Computed values

CrNbVO6 [P42nm] by r2SCAN+U => ab-plane effective electron mass 1.8 m_0, electron effective mass along the c axis 1.3 m_0
Mg3VN3 [Cmcm] by DFT-r2SCAN => average Mg Bader charge 1.69 e, average V Bader charge 0.98 e, average N Bader charge -2.02 e